Calculated properties

Calculations on triclinic C13H13ClN4O (P-1) with r2SCAN+rVV10 yield an energy above the convex hull of 241 meV atom⁻¹, an atomization energy per atom of 4.92 eV/atom and a theoretical density of 1.52 g/cc. With r2SCAN+rVV10, we obtain for orthorhombic K3I2Br (Immm) a m*_DOS (electrons) of 0.35 m₀, a N_C (300 K) of 5.2e+18 per cm³, a splitting between the lowest and second-lowest conduction bands of 1.61 eV, a hole effective mass of 1.8 m₀, a density-of-states mass m_d* for holes of 2.1 m₀ and an effective valence band density of states (300 K) of 7.8e+19 per cm³.